Calculated properties

| Formula | Case | Theory | Remark | Result |
|---|---|---|---|---|
| AlSb (F-43m) with 6.25% of the Al atoms replaced by Ge (1.1×10²¹ cm⁻³) | ordered doping with neutral centers, lattice parameters constrained to undoped r2SCAN+rVV10 values, excluding spin-orbit coupling | r2SCAN | not checked against measurements | calculated average majority-spin in-gap impurity band energy relative to the VBM 1.11 eV; calculated bottom of the majority-spin impurity band in the band gap, measured from the valence band maximum 0.66 eV; calculated in-gap impurity band (IB) upper edge for majority spin (VBM = 0) 1.23 eV; electron occupancy of the in-gap impurity band in the majority-spin channel 75 %; Ge site-projected character of the majority-spin impurity band (IB) within the bandgap 21 %; proportion of the impurity-induced majority-spin gap states on the germanium atom's nearest neighbours 50 % |
| c-Si (Fd-3m) at a substitutional Zn doping level of 7.7×10²⁰ cm⁻³ (atomic fraction 1.56%) | periodic charge-neutral doping, pristine r2SCAN lattice constants, SOC not included | LAK on r2SCAN geometries | not checked against measurements; its carriers are neither clearly free nor bound; the valence band edge is ill-defined | calculated average majority-spin in-gap impurity band energy relative to the VBM 0.05 eV; calculated bottom of the majority-spin impurity band in the band gap, measured from the valence band maximum -0.13 eV; calculated in-gap impurity band (IB) upper edge for majority spin (VBM = 0) 0.28 eV; electron occupancy of the in-gap impurity band in the majority-spin channel 57 %; Zn site-projected character of the majority-spin impurity band (IB) within the bandgap 13 %; proportion of the impurity-induced majority-spin gap states on the zinc atom's nearest neighbours 23 % |
| Ti-doped α-Ga2O3 (R-3c) with 3.12% of the Ga sites substituted (1.3×10²¹ cm⁻³) | dopants neutral and periodically arranged, cell fixed at undoped r2SCAN, Wyckoff site symmetry 1, no SOC | HSE06 on r2SCAN geometries | not checked against measurements; another form is close in energy, and other methods may prefer it | calculated average majority-spin in-gap impurity band energy relative to the VBM 3.36 eV; calculated bottom of the majority-spin impurity band in the band gap, measured from the valence band maximum 3.36 eV; calculated in-gap impurity band (IB) upper edge for majority spin (VBM = 0) 3.37 eV; electron occupancy of the in-gap impurity band in the majority-spin channel 100 %; Ti site-projected character of the majority-spin impurity band (IB) within the bandgap 86 %; proportion of the impurity-induced majority-spin gap states on the titanium atom's nearest neighbours 8 % |
| InAlP2 (space group P-4m2) with 12.5% of the In atoms replaced by Ge (1.4×10²¹ cm⁻³) | non-SOC calculation, ordered alloy host at its undoped r2SCAN lattice constants, periodic neutral impurity array | TASK on r2SCAN geometries | not checked against measurements | calculated average majority-spin in-gap impurity band energy relative to the VBM 1.93 eV; calculated bottom of the majority-spin impurity band in the band gap, measured from the valence band maximum 1.55 eV; calculated in-gap impurity band (IB) upper edge for majority spin (VBM = 0) 2.08 eV; electron occupancy of the in-gap impurity band in the majority-spin channel 94 %; Ge site-projected character of the majority-spin impurity band (IB) within the bandgap 29 %; proportion of the impurity-induced majority-spin gap states on the germanium atom's nearest neighbours 45 % |
| AlAs (F-43m) with 6.25% of the Al atoms replaced by C (1.4×10²¹ cm⁻³) | periodic charge-neutral doping, pristine r2SCAN lattice constants, SOC not included | HSE06 on r2SCAN geometries | not checked against measurements | calculated average majority-spin in-gap impurity band energy relative to the VBM 1.36 eV; calculated bottom of the majority-spin impurity band in the band gap, measured from the valence band maximum 1.00 eV; calculated in-gap impurity band (IB) upper edge for majority spin (VBM = 0) 1.46 eV; electron occupancy of the in-gap impurity band in the majority-spin channel 93 %; C site-projected character of the majority-spin impurity band (IB) within the bandgap 23 %; proportion of the impurity-induced majority-spin gap states on the carbon atom's nearest neighbours 41 % |
| 2H-MoS2 (P63/mmc) with F on 2.08% of the S sites (7.7×10²⁰ cm⁻³) | bulk layered crystal, periodic array of neutral dopants, at the undoped r2SCAN+rVV10 lattice, site symmetry m, no spin-orbit coupling | TASK on r2SCAN+rVV10 geometries | not checked against measurements; another form is close in energy, and other methods may prefer it | calculated average majority-spin in-gap impurity band energy relative to the VBM 0.35 eV; calculated bottom of the majority-spin impurity band in the band gap, measured from the valence band maximum 0.31 eV; calculated in-gap impurity band (IB) upper edge for majority spin (VBM = 0) 0.37 eV; electron occupancy of the in-gap impurity band in the majority-spin channel 100 %; F site-projected character of the majority-spin impurity band (IB) within the bandgap 5 %; proportion of the impurity-induced majority-spin gap states on the fluorine atom's nearest neighbours 64 % |
| InAlP2 (space group P-4m2) with 12.5% of the Al atoms replaced by Sn (1.4×10²¹ cm⁻³) | non-SOC calculation, ordered alloy host at its undoped r2SCAN lattice constants, periodic neutral impurity array | TASK on r2SCAN geometries | not checked against measurements; its carriers are neither clearly free nor bound | calculated average majority-spin in-gap impurity band energy relative to the VBM 2.12 eV; calculated bottom of the majority-spin impurity band in the band gap, measured from the valence band maximum 1.89 eV; calculated in-gap impurity band (IB) upper edge for majority spin (VBM = 0) 2.23 eV; electron occupancy of the in-gap impurity band in the majority-spin channel 99 %; Sn site-projected character of the majority-spin impurity band (IB) within the bandgap 29 %; proportion of the impurity-induced majority-spin gap states on the tin atom's nearest neighbours 49 % |